Simulation summary

With DFT-LDA, we obtain for the neutral Zn self-interstitial (Zn<sub>i</sub>) in ScNiZn<sub>3</sub> in Pm-3m (calculated in a cell of 30 atoms) an electronic DOS in a window of about ±0.4 eV centered on the Fermi energy of 0.470 states/eV per atom.